Computed values

single Zn adatom on Si(100)-(2×1):Cl (1 Cl per Si dimer atom) | r²SCAN+rVV10 (remark: this method missed its lab check on barriers; it may desorb before it hops) | lowest hopping diffusion barrier: 0.587 eV
isolated Mn adatom on Pd(100) | PBEsol (remark: the same calculation in r2SCAN+rVV10 missed its lab check on barriers) | lowest hopping diffusion barrier: 0.845 eV | Ea for exchange with a surface atom: 0.805 eV
isolated Hf adatom on Ru(10-10) | r²SCAN+rVV10 (remark: this method missed its lab check on barriers; the slab's magnetism may be an artefact) | lowest hopping diffusion barrier: 0.100 eV | Ea for hopping along the second-fastest diffusion direction: 1.397 eV
isolated Fe adatom on Rh(110) | RPBE (remark: the same calculation in r2SCAN+rVV10 missed its lab check on barriers) | lowest hopping diffusion barrier: 0.409 eV | Ea for hopping along the second-fastest diffusion direction: 1.268 eV | Ea for exchange with a surface atom: 0.678 eV
a single Ag adatom on Cu(111) under 1.5% of biaxial compression | RPBE (remark: not checked against measurements) | lowest hopping diffusion barrier: 0.033 eV
a single Co adatom on Ta(110) with Ir in a quarter of its top layer | r²SCAN+rVV10 (remark: not checked against measurements; the added element's arrangement is assumed) | lowest hopping diffusion barrier: 0.853 eV | Ea for exchange with a surface atom: 1.000 eV
lone Au adatom on 1.5% biaxially compressed Ag(111) | r²SCAN+rVV10 (remark: not checked against measurements) | lowest hopping diffusion barrier: 0.070 eV
isolated Rh adatom on Au(100) | r²SCAN+rVV10 (remark: this method missed its lab check on barriers; the adatom is metastable, as it's lower once it enters or rearranges the surface; functionals disagree on its spin) | lowest hopping diffusion barrier: 1.109 eV | Ea for exchange with a surface atom: 0.286 eV
isolated V adatom on Ir(100) | RPBE (remark: the same calculation in r2SCAN+rVV10 missed its lab check on barriers) | lowest hopping diffusion barrier: 1.005 eV | Ea for exchange with a surface atom: 1.070 eV
Co monomer on Al(111) with a quarter of the first-layer atoms replaced by Ti | r²SCAN+rVV10 (remark: not checked against measurements; the adatom is metastable, as it's lower once it enters or rearranges the surface; functionals disagree on its spin; the added element's arrangement is assumed) | lowest hopping diffusion barrier: 0.238 eV
isolated Hf adatom on Mo(211) | RPBE (remark: the same calculation in r2SCAN+rVV10 missed its lab check on barriers) | lowest hopping diffusion barrier: 0.420 eV | Ea for hopping along the second-fastest diffusion direction: 2.366 eV | Ea for exchange with a surface atom: 1.408 eV
a single N adatom on Ni(100) | r²SCAN+rVV10 (remark: this method missed its lab check on barriers) | lowest hopping diffusion barrier: 1.630 eV
a single Hf adatom on bare tetragonal W2N(001), of the β-Mo2N type | r²SCAN+rVV10 (remark: this method missed its lab check on barriers; the adatom is metastable, as it's lower once it enters or rearranges the surface; it may sink or react before it hops; the slab's magnetism may be an artefact; the surface is metastable, as it has a lower form) | lowest hopping diffusion barrier: 1.197 eV
single Zr adatom on 1L-WS2 | PBEsol (remark: the same calculation in r2SCAN+rVV10 missed its lab check on barriers; a closer site of lower spin may have been missed; the adatom is metastable, as it's lower once it enters or rearranges the surface) | lowest hopping diffusion barrier: 0.698 eV
Os adatom on single-layer 1T-ZrS2 | r²SCAN+rVV10 (remark: this method missed its lab check on barriers; a lower route may have been missed; assumes that the spin changes freely along the path) | lowest hopping diffusion barrier: 0.881 eV
lone Au adatom on 3% biaxially compressed Ti(0001) | PBEsol (remark: not checked against measurements; the program warned about an electronic state; the clean slab's structure differs between functionals) | lowest hopping diffusion barrier: 0.092 eV
isolated Pd adatom on 2 ML of pseudomorphic Pd on W(110) | PBEsol (remark: not checked against measurements; the added element's arrangement is assumed) | lowest hopping diffusion barrier: 0.526 eV | Ea for exchange with a surface atom: 0.926 eV
single Mo adatom on monolayer h-BN under 1.5% of biaxial tension | rev-vdW-DF2 (remark: the same calculation in r2SCAN+rVV10 missed its lab check on barriers; a barrier under about 0.01 eV isn't resolved) | lowest hopping diffusion barrier: 0.003 eV
a single Na adatom on bare α-quartz SiO2(0001), closed by siloxane bridges | rev-vdW-DF2 (remark: the same calculation in r2SCAN+rVV10 missed its lab check on barriers; the search for paths was incomplete; a saddle lies slightly off the traced path) | lowest hopping diffusion barrier: 0.144 eV | Ea for hopping along the second-fastest diffusion direction: 0.148 eV
Sb adatom on single-layer 1T-HfS2 | rev-vdW-DF2 (remark: the same calculation in r2SCAN+rVV10 missed its lab check on barriers) | lowest hopping diffusion barrier: 0.194 eV
isolated Ni adatom on monolayer MoS2 under 3% biaxial tensile strain | r²SCAN+rVV10 (remark: this method missed its lab check on barriers) | lowest hopping diffusion barrier: 0.817 eV
a single Cl adatom on bare WC(0001), ending in W | r²SCAN+rVV10 (remark: this method missed its lab check on barriers) | lowest hopping diffusion barrier: 0.774 eV
single chlorine adatom on a bare InP(110) surface | r²SCAN+rVV10 (remark: this method missed its lab check on barriers) | lowest hopping diffusion barrier: 0.350 eV